Within r2SCAN with semicore states, a Zn atom (bonded to 4 O at 1.91 to 2.03 Å) (the higher in coupling of 2 such) in low-density amorphous structure of InGaZnO$_{4}$ at 5.53 grams per cubic centimetre (pristine structure from quench run 1) (remark: such values missed their lab check; a learned potential made the glass) is found to have a quadrupole coupling C_Q of ⁶⁷Zn of -14.3 MHz.
Within optB88-vdW//r2SCAN+rVV10, the reaction RuO4 → RuO3* + O* at a full inhibitor layer of HCOOH (bound by HCOOH → CHO2* + ½ H2; 7.6 per nm²), less one molecule per cell, on clean Ru(0001) surface (1.57 nm² surface unit cell) (remark: not checked against measurements; the inhibitors move aside, over an unknown barrier) is found to have a reaction energy (from the separated reactants to the adsorbed products) of -1.77 eV.
the gas-phase reaction In(OEt)3 → In(OH)(OEt)2 + C2H4 was studied in CCSD(T)//PBE0-D3(BJ) (remark: not checked against measurements), where its activation enthalpy at 298 K (one step) equals 252.7 kJ/mol.
Within r2SCAN, C replacing O adjacent to the H interstitial in HfO$_{2}$ in Pca2$_{1}$, no. 29 (charge -1, at a 4-fold site of O, C1 symmetry, atom: the defect's H, with 1 C and 3 Hf as neighbours) is found to have an on-site force constant (stiffest axis, with all other atoms held) of 30.6 eV/Å², an on-site force constant (middle axis, with all other atoms held) of 3.82 eV/Å², an on-site force constant (softest axis, with all other atoms held) of 1.98 eV/Å² and a harmonic zero-point energy with H less that with D of 82 meV.